First-principles data

crystal, space group, system, method, remark, result
the reaction Al(CH3)3F* → Al(CH3)2F* + CH3* on Mo(321), -, -, harmonic transition-state theory on rev-vdW-DF2, "this method missed its lab check on barriers; the barrier may be far too high, as the path may not begin at the reactant's lowest pose; the path may not begin at the reactant's pose", "log10 of the backward rate constant in s⁻¹ (300 °C, per site at unit coverages) -0.9"
Ti(CH3)Cl2 on the γ-TiAl(110) surface terminated by Al, -, -, RPBE//rev-vdW-DF2, the same calculation in rev-vdW-DF2 missed its lab check; may include the slab's own magnetism, "formation energy (against Ti(s), CH4(g), HCl(g) and H2(g)) -2.59 eV"
amorphous InGaZnO4 of low density (4.75 g/cm³), -, "O atom (bonded to 2 In and 2 Zn at 1.96 to 2.32 Å), defect-free, quenched sample 4", r2SCAN, such values missed their lab check; a learned potential made the glass, quadrupole coupling C_Q of ¹⁷O -2.91 MHz; field-gradient asymmetry η 0.73
"methylated amorphous SiO2 as a model for SiOCH, with 2.8 Si–CH3 nm⁻² and 1.4 OH nm⁻²", -, "reaction O-H* + Ru(EtCp)2 → O-Ru(EtCp)* + EtCpH (Ru(EtCp)2 = bis(ethylcyclopentadienyl)ruthenium) at a full inhibitor layer of butanoic acid (bound by nPrCOOH + OH* → C4H7O2* + H2O; 0.7 per nm²), 1.45 nm² slab cell, gas phase at 10 Pa", transition-state theory on r2SCAN+rVV10, not checked against measurements; one patch of a glass that a learned potential made; the slab may have a lower form; with estimated vibrations, log10 of the rate constant of desorption of the gaseous product in s⁻¹ (250 °C) 5.7; log10 of the reaction probability per collision (250 °C) -23.9
"hydroxylated monoclinic HfO2(-111), with 2.3 terminal OH and 2.3 bridging OH per nm²", -, "O atom (in C9H21HfO3; bonded to C and Hf, and to Hf of the surface; one of 2 alike) of the adsorbed product of the step O-H* + Hf(OiPr)4 → O-Hf(OiPr)3* + iPrOH, coverage 0.76 per nm²", HSE06 ΔSCF on r2SCAN+rVV10 geometries, "its lab check passed, but had no case like this; the product may have lower forms", "core-level O 1s binding energy (from the vacuum level of the adsorbate-free surface, calibrated to one measured line) 536.62 eV; core-level O 1s binding-energy shift (relative to the substrate's own line) 1.43 eV"
Al, Fm-3m, Ga on Al's site at the coherent twin boundary on (111), r2SCAN (VASP), -, relaxation volume (far from the fault) 0.8 Å³
zinc-blende GaP, F-43m, "interstitial Cu, charge +1, no free-carrier scattering", r2SCAN + T-matrix and Boltzmann transport, this method missed its lab check on dopants that give free carriers; the defect's scattering is probably a little low; may not be converged in the phonon mesh, lattice thermal conductivity at 300 K (1e17 defects/cm³) 102 W/(m K); lattice thermal conductivity at 300 K (1e18 defects/cm³) 90.9 W/(m K); lattice thermal conductivity at 300 K (1e19 defects/cm³) 66.5 W/(m K); lattice thermal conductivity at 300 K (1e20 defects/cm³) 35.6 W/(m K); lattice thermal conductivity at 300 K (1e21 defects/cm³) 16.6 W/(m K)
amorphous Ta2O5 network, -, one H2 molecule, r2SCAN on r2SCAN+rVV10 geometries, not checked against measurements; a learned potential made the glass, "solution energy at the lowest site (from the free gas, negative if bound, median over 5 cells) 0.03 eV"
CF2(a) → CF(a) + F(a) on the Ru(0001) surface with a preadsorbed carbon density of 3.9 atoms/nm², -, slab area 1.02 × 10⁻¹⁴ cm² per cell, harmonic transition-state theory on rev-vdW-DF2, this method missed its lab check on clean surfaces' barriers; the search may have missed a lower arrangement of the layer, "log10 of the forward rate constant in s⁻¹ (200 °C) 10.5; log10 of the forward rate constant in s⁻¹ (300 °C) 10.9; log10 of the forward rate constant in s⁻¹ (400 °C) 11.2; log10 of the backward rate constant in s⁻¹ (300 °C, per site at unit coverages) 5.1"
pair of neutral Y and La atoms in vacuum, -, "lowest state found, impact parameter b = 0, vs. Ecm", scalar-relativistic PBE0, not checked against measurements, distance of closest approach (at 1 eV) 2.098 Å; distance of closest approach (at 3 eV) 1.997 Å; distance of closest approach (at 10 eV) 1.800 Å; distance of closest approach (at 30 eV) 1.551 Å; distance of closest approach (at 100 eV) 1.250 Å; distance of closest approach (at 300 eV) 0.970 Å
dipolar dissociation (DD) channel e⁻ + WF5 → F⁻ + [WF4]⁺ + e⁻ (gas phase), -, -, PBE0-D3(BJ)//ωB97X-D3(BJ), not checked against measurements, thermochemical threshold energy at 0 K 10.28 eV
gas-phase ion-pair formation e⁻ + MoCl4(NEt2) → MoCl3(NEt2)⁺ + Cl⁻ + e⁻, -, -, B2GP-PLYP-D3(BJ)//ωB97X-D3(BJ), not checked against measurements; spin-contaminated, thermochemical threshold energy at 0 K 6.39 eV